Simulation summary

| formula | symmetry | case | method | remark | hole mass (harmonic mean over directions) [m_e] |
|---|---|---|---|---|---|
| Ruddlesden-Popper Sr2TiO4 | I4/mmm | +4.5% shear strain between [110] and [001] | HSE06 | doubtful | 1.470 |